## TiCdCu2STe3 [Cm, #8]
AM05 results
remark: doubtful: it includes the strain energy of another functional's geometry
heat of formation: -0.33 eV atom⁻¹

## TaTiMo4 [P-3m1]
DFT (PBEsol) results
heat of formation: -0.12 eV atom⁻¹

## Gd2AsO2 [I4/mmm, #139]
SCAN+rVV10 results
heat of formation: -2.89 eV atom⁻¹

## Bi4GaIn3S4 [P1, #1]
BEEF-vdW results
mean atomic volume: 32.9 Å³ per atom